First-principles data

Crystal; Symmetry; System; Functional; Remark; Result
Sc2ZrPd; P4/mmm; -; r²SCAN; -; "D(E) averaged from about 0.2 eV below to about 0.2 eV above EF 1.062 states/eV per atom; Fermi-surface average of vF 3.092 10⁵ m/s"
HfRhNiZn; I-4m2; (100) surface, 4.0 Å film; GGA-PBEsol; -; D(E) averaged from about 0.2 eV below to about 0.2 eV above EF 0.690 states/eV per atom
AlB2-type MgB2; P6/mmm; (10-11) surface, 12.7 Å film; r²SCAN; -; D(E) averaged from about 0.2 eV below to about 0.2 eV above EF 0.222 states/eV per atom
MnNi2; -; (001) film, about 11 Å thick ({100} on the underlying cubic axes), with Co for the outermost Mn; GGA-PBEsol; doubtful; D(E) averaged from about 0.2 eV below to about 0.2 eV above EF 1.212 states/eV per atom